crystal; system; functional; result
intermediate complex in the ligand exchange Pt(CH2CHCH2)2 + GeH4 → PtH(CH2CHCH2) + GeH3CH2CHCH2 in the gas phase; 2S+1 = 1, sole reacting bonds present: Pt–C (reactant side), Pt–H (product side); ωB97X-D3(BJ); "interatomic distance R(Pt-C) for the bond cleaved during the reaction 2.17 angstrom; Pt-C MBO (bond broken on reaction) 1.52; interatomic distance R(Ge-H) for the bond cleaved during the reaction 2.56 angstrom; Ge-H MBO (bond broken on reaction) 0.11; Pt–H separation for the bond created by the reaction 1.58 angstrom; Pt-H Mayer bond order (bond formed by the reaction) 0.79"
transition state of the gas-phase protolysis Pt(CH3)2(cod) + PH3 → Pt(CH3)(PH2)(cod) + CH4; "singlet path, step 1 of 2; cod: 1,5-cyclooctadiene"; ωB97X-D3(BJ); "interatomic distance R(Pt-C) for the bond cleaved during the reaction 2.15 angstrom; Pt-C MBO (bond broken on reaction) 0.85; interatomic distance R(H-P) for the bond cleaved during the reaction 1.71 angstrom; H-P MBO (bond broken on reaction) 0.50; Pt–P separation for the bond created by the reaction 2.49 angstrom; Pt-P Mayer bond order (bond formed by the reaction) 0.55"
TS(Pt(CH3)2(CO)2 + Si2H6 → Pt(SiH3)(CH3)(CO)2 + SiH3CH3, gas-phase silylation); reaction step 2 of 2 on the singlet potential energy surface; ωB97X-D3(BJ); "interatomic distance R(Pt-C) for the bond cleaved during the reaction 2.40 angstrom; Pt-C MBO (bond broken on reaction) 0.29; length of the silicon–silicon bond that breaks during the reaction 3.32 angstrom; Mayer index for the Si–Si bond that undergoes scission 0.00; Pt–Si separation for the bond created by the reaction 2.36 angstrom; Pt-Si Mayer bond order (bond formed by the reaction) 0.81"
product complex of the gas-phase ligand exchange Pt(CH3)3Cp + Al(CH3)3 → Pt(CH3)4 + Al(CH3)2Cp; in the singlet electronic state; ωB97X-D3(BJ); "interatomic distance R(Pt-C) for the bond cleaved during the reaction 2.56 angstrom; Pt-C MBO (bond broken on reaction) 0.39; interatomic distance R(Al-C) for the bond cleaved during the reaction 2.07 angstrom; Al-C MBO (bond broken on reaction) 0.74; Pt–C separation for the bond created by the reaction 2.33 angstrom; Pt-C Mayer bond order (bond formed by the reaction) 0.38"
gas-phase reaction Pt(CH3)2(COD) + Zn(C2H5)2 → Pt(C2H5)(CH3)(COD) + Zn(C2H5)(CH3); cod: 1,5-cyclooctadiene; ωB97X-D3(BJ); "Pt-C bond length in the first product (bond formed by the reaction) 2.06 angstrom; Pt–C Mayer bond order in the first product (new bond) 0.90; Hirshfeld stockholder charge on the first product's platinum atom 0.36 e; distance between the newly bonded Zn and C atoms in the second product 1.94 angstrom; Mayer bond index for the Zn-C bond formed in the second product 1.01; Zn Hirshfeld charge (product 2) 0.48 e"
transition state of the gas-phase ligand exchange PtH2(CH3)Cp + BH3 → PtH3Cp + BH2CH3; S = 0 pathway; ωB97X-D3(BJ); "distance between the Pt and C atoms of the bond being broken 2.10 angstrom; breaking-bond Pt-C MBO 0.79; distance between the B and H atoms of the bond being broken 1.22 angstrom; breaking-bond B-H MBO 0.86; distance between the Pt and H atoms of the bond being made 2.11 angstrom; Mayer bond index for the forming Pt-H bond 0.07"
gas-phase ligand exchange PtH(MeCp)(CH3)2 + SiH4 → PtH2(MeCp)(CH3) + SiH3CH3; -; ωB97X-D3(BJ); "distance between the Pt and C atoms of the reacting bond in the first reactant 2.06 angstrom; BO_Mayer(Pt–C) of the reacting bond in reactant 1 0.92; net charge on the Pt atom in reactant 1 by Hirshfeld partitioning 0.41 e; Si–H interatomic distance for the bond undergoing reaction in the second reactant 1.48 angstrom; Si–H Mayer bond order in the second reactant (reacting bond) 0.96; Hirshfeld partial charge on the Si atom of the second reactant 0.29 e"
product-complex minimum on the gas-phase potential energy surface for the protolysis Pt(CH2CHCH2)2 + HI → Pt(CH2CHCH2)I + CH3CHCH2; in the singlet electronic state; ωB97X-D3(BJ); "interatomic distance R(Pt-C) for the bond cleaved during the reaction 2.18 angstrom; Pt-C MBO (bond broken on reaction) 1.07; interatomic distance R(H-I) for the bond cleaved during the reaction 4.24 angstrom; H-I MBO (bond broken on reaction) 0.00; Pt–I separation for the bond created by the reaction 2.61 angstrom; Pt-I Mayer bond order (bond formed by the reaction) 0.76"
transition state of the gas-phase protolysis Pt(CH3)3Cp + HI → Pt(CH3)3I + CpH; S = 0 pathway; ωB97X-D3(BJ); "distance between the Pt and C atoms of the bond being broken 2.39 angstrom; breaking-bond Pt-C MBO 1.08; distance between the H and I atoms of the bond being broken 2.12 angstrom; breaking-bond H-I MBO 0.48; distance between the Pt and I atoms of the bond being made 4.00 angstrom; Mayer bond index for the forming Pt-I bond 0.06"
gas-phase protolysis Pt(CH3)CpI2 + HI → PtCpI3 + CH4; -; ωB97X-D3(BJ); "distance between the Pt and C atoms of the reacting bond in the first reactant 2.06 angstrom; BO_Mayer(Pt–C) of the reacting bond in reactant 1 0.90; net charge on the Pt atom in reactant 1 by Hirshfeld partitioning 0.41 e; H–I interatomic distance for the bond undergoing reaction in the second reactant 1.61 angstrom; H–I Mayer bond order in the second reactant (reacting bond) 0.99"